{"compound": "MnFePtNi", "space_group": "No. 47", "system": "-1% biaxial strain in the (100) plane", "method": "revPBE", "remark": "not the ground state", "net magnetic moment [μB/atom]": 1.5}
{"compound": "In2SeS", "space_group": "P-6m2", "method": "rev-vdW-DF2", "hole mass (harmonic mean over directions) [m_e]": 0.140}